DFT results

According to rev-vdW-DF2, CHOH(a) → COH(a) + H(a) on the (110) face of CsCl-prototype RuSi terminated by both Ru and Si (remark: this method missed its lab check) has an activation energy (E<sub>a</sub>) relative to the adsorbed reactant state of 0.64 eV.

At the RPBE//rev-vdW-DF2 level, the reaction Al(N(CH3)2)(iPr-amd)* → Al(N(CH3)2)* + iPr-amd* on Al-terminated θ-CuAl2(001) (iPr-amd: N,N'-diisopropylacetamidinate) (remark: the surface itself rearranges; only an estimate, as no saddle converged) shows an activation energy (E<sub>a</sub>) relative to the adsorbed reactant state of 1.63 eV.

According to rev-vdW-DF2, C–H scission of CpH* to (Cp)* and H* over the IrAl(110) facet terminated by aluminum and iridium (remark: this method missed its lab check) has an activation energy (E<sub>a</sub>) relative to the adsorbed reactant state of 1.03 eV and a transition-state level on the energy profile, with the gas-phase reactant as zero of -1.06 eV.

At the RPBE//rev-vdW-DF2 level, the reaction SiHOC(CH3)(CHC(CH3)(O))* → acac* + SiH* on Mo(110) (acac: acetylacetonate) shows an activation energy (E<sub>a</sub>) relative to the adsorbed reactant state of 0.01 eV.